PET-MAD-S 1.6 (machine-learned potential) predicts that Rb2PdSSe (space group Cmc21) has a bulk modulus of 32 GPa.